Calculated properties

the reaction RuCl2(CO)3* + B* → RuCl(CO)3* + BCl* on Ru(0001)
functional: RPBE//rev-vdW-DF2
activation barrier from the separately adsorbed reactants: 0.81 eV

the reaction MoF5* + Al* → MoF4* + AlF* on Mo(110)
functional: rev-vdW-DF2
remark: this method missed its lab check; only an estimate, as no saddle converged
activation barrier from the separately adsorbed reactants: 0.35 eV